DFT (PBEsol) predicts that Zr3IrNi3Si5 (space group R3m) has an atomic volume of 16 Å³ per atom.